Task: estimate the optB86b-vdW result for a neutral Ag-on-Se antisite in AgAlSe2 (space group P-4m2) (32-atom cell, from the pure elements) (remark: doubtful: it includes the strain energy of another functional's geometry).
Answer: formation energy 3.3 eV

Task: estimate the WC result for a (010)-oriented orthorhombic AgNi<sub>2</sub>GaF<sub>8</sub> surface (space group Cmmm) (10.1 Å film).
Answer: EA 5.6 eV

Q: What does r2SCAN meta-GGA give for the (110) surface of TiNb2Cu (space group P4mm) (9.2 Å film)?
A: The computed bandgap is 0.0 eV.

Q: What does r2SCAN meta-GGA give for tetragonal Pt<sub>8</sub>Si (space group I4/mmm)?
A: The near-Fermi-level density of states (DOS, window half-width ≈ 0.4 eV) is 0.852 states/eV per atom.

Q: What does DFT-LDA give for a neutral cadmium-site vacancy (V<sub>Cd</sub>) (site 1 of 2) in orthorhombic MgCd<sub>3</sub>O<sub>4</sub> (space group Cmmm) (32-atom cell, from the pure elements) (remark: doubtful: it includes the strain energy of another functional's geometry)?
A: The formation energy is 3.4 eV.

Task: estimate the HSEsol result for I substituting for S (site 3 of 5) in a sheet of Mo3S5Te (1 in 15) (remark: doubtful).
Answer: ionization potential (IP) 4.6 eV

Task: estimate the HSE06 hybrid DFT result for cubic cesium potassium antimonide.
Answer: atomic volume 41 Å^3/atom

Task: estimate the HSE12s result for ScTiIr (space group Pnma).
Answer: near-Fermi-level density of states (DOS, window half-width ≈ 0.4 eV) 0.752 states/eV per atom

Q: What does vdW-DF-cx give for a zinc-on-indium substitution (Zn<sub>In</sub>) in a sheet of InGaTe<sub>2</sub> (1 in 9) (remark: doubtful)?
A: The electron work function is 5.1 eV.

Task: estimate the r²SCAN+SOC result for the (010) surface of MoPd5 (space group Cmmm) (5.8 Å film).
Answer: electron work function 4.4 eV

Q: What does r²SCAN+SOC give for a germanium-on-gallium substitution (Ge<sub>Ga</sub>) (4-fold site) in tetragonal BaGa<sub>4</sub> (space group I4/mmm) (1 in 20)?
A: The near-Fermi-level density of states (DOS, window half-width ≈ 0.4 eV) is 0.247 states/eV per atom.

Task: estimate the GGA-PBEsol result for a neutral oxygen-site vacancy (V<sub>O</sub>) in orthorhombic Lu<sub>5</sub>Sn<sub>3</sub>O (space group Fmmm) (36-atom cell, from the pure elements).
Answer: formation energy 6.3 eV

Q: What does GGA-PBEsol give for a neutral Zn vacancy in BeZnSe2 (space group P-4m2) (32-atom cell) (remark: doubtful: the moment doesn't fit the electron count, so bands are partly filled on this k-mesh)?
A: The total magnetization of the cell is 0.951 μ_B and the largest on-site spin moment is 0.099 μ_B.

Q: What does WC give for the (010) surface of Sn2Te5 (space group C2/m) (4.3 Å film)?
A: The ionization potential (IP) is 4.8 eV.

Q: What does MN15-L give for a neutral cadmium-site vacancy (V<sub>Cd</sub>) (site 5 of 5) in trigonal MgCd<sub>5</sub>Se<sub>2</sub>Te<sub>4</sub> (space group P3m1) (36-atom cell) (remark: doubtful: the moment doesn't fit the electron count, so bands are partly filled on this k-mesh)?
A: The total magnetization of the cell is 1.779 μ_B and the largest on-site spin moment is 0.319 μ_B.

Q: What does r2SCAN meta-GGA give for a neutral gold-site vacancy (V<sub>Au</sub>) in monoclinic La<sub>3</sub>Au<sub>2</sub>Cu<sub>4</sub> (space group C2/m) (27-atom cell)?
A: The near-Fermi-level density of states (DOS, window half-width ≈ 0.4 eV) is 0.676 states/eV per atom.

Q: What does GGA-PBEsol give for a phosphorus-on-selenium substitution (P<sub>Se</sub>) in parkerite-type Rh<sub>3</sub>Bi<sub>2</sub>Se<sub>2</sub> (25% P)?
A: The near-Fermi-level density of states (DOS, window half-width ≈ 0.4 eV) is 0.484 states/eV per atom.

Task: estimate the GGA-PBEsol result for orthorhombic Be<sub>25</sub>As<sub>2</sub>Te<sub>27</sub> (space group Imm2) (close pair) (remark: doubtful).
Answer: defect pairing energy (negative when pairing is favourable) -1.564 eV

Task: estimate the LDA+SOC result for a hafnium-on-tantalum substitution (Hf<sub>Ta</sub>) in cubic MgTaRu<sub>2</sub> (space group Fm-3m) (25% Hf) (remark: doubtful: differences from other cells or methods may come from unequal k-meshes, smearings or other settings).
Answer: near-Fermi-level density of states (DOS, window half-width ≈ 0.4 eV) 0.766 states/eV per atom

Q: What does GGA-PBEsol give for a (11-20)-oriented trigonal NiAuSnSb surface (space group P3m1) (8.2 Å film)?
A: The computed bandgap is 0.0 eV.

Task: estimate the r2SCAN meta-GGA result for Te replacing Cl in AgCl₆Cs₂In (space group I4/mmm) (1 of 18 replaced).
Answer: lattice parameter along the a axis 7.505 Å, cell parameter along the c axis 10.61 Å, mean dopant-site bond length (CN = 2) 2.798 Å and atomic volume change ΔΩ/Ω<sub>0</sub> 2.764 %

Task: estimate the r²SCAN+D3(BJ) result for orthorhombic NaLi<sub>2</sub>Sc<sub>6</sub>Nb<sub>3</sub>N<sub>12</sub> (space group Fmm2).
Answer: enthalpy of formation -1.7 eV atom⁻¹

Q: What does HSE06 hybrid DFT give for a neutral Ga vacancy in La2Ga2Sn (space group P4/mbm) (30-atom cell)?
A: The near-Fermi-level density of states (DOS, window half-width ≈ 0.4 eV) is 0.479 states/eV per atom.

Task: estimate the r²SCAN+SOC result for the (0001) surface of Pt2AuTe3 (space group P-3m1) (10.2 Å film).
Answer: near-Fermi-level density of states (DOS, window half-width ≈ 0.2 eV) 0.336 states/eV per atom

Task: estimate the HSE06 hybrid DFT result for tetragonal SrCa<sub>2</sub>LaIr (space group P4/mmm).
Answer: near-Fermi-level density of states (DOS, window half-width ≈ 0.4 eV) 0.604 states/eV per atom

Task: estimate the MACE-MPA-0 (machine-learned potential) result for Cs substituting for Ba in Ba2CaF6 (space group Immm) (1 in 8).
Answer: energy of substitution 4.7 eV

Q: What does MS1 give for monoclinic ZnCd<sub>3</sub>Si<sub>4</sub>As<sub>8</sub> (space group C2) (remark: doubtful: it includes the strain energy of another functional's geometry)?
A: The enthalpy of formation is -0.1 eV atom⁻¹.

Task: estimate the rVV10 result for an isolated sheet of monoclinic ZrSn<sub>2</sub>SSe<sub>5</sub> (space group Cm) (1 layer).
Answer: EA 5.8 eV

Q: What does GGA-PBEsol give for neutral antisite gallium on the arsenic sublattice (Ga<sub>As</sub>) (site 3 of 4) in trigonal Ga<sub>5</sub>AlN<sub>2</sub>As<sub>4</sub> (space group P3m1) (48-atom cell, from the pure elements) (remark: doubtful)?
A: The formation energy is 1.1 eV.

Task: estimate the GGA-PBEsol result for a neutral tantalum-site vacancy (V<sub>Ta</sub>) in hexagonal Zr<sub>5</sub>TaC<sub>2</sub>N<sub>4</sub> (space group P-6m2) (48-atom cell).
Answer: near-Fermi-level density of states (DOS, window half-width ≈ 0.4 eV) 0.269 states/eV per atom

Q: What does HSE06 hybrid DFT give for a slab cut parallel to the (11-20) plane of Cs<sub>2</sub>KI<sub>3</sub> (about 10 Å thick ({110} on the underlying cubic axes), with Na for the outermost Cs)?
A: The computed bandgap is 3.9 eV.

Task: estimate the HSE06 hybrid DFT result for Ge2Si (space group P-3m1).
Answer: computed largest energy gap near the Fermi level 0.975 eV and computed energy gap between occupied and unoccupied states 0.975 eV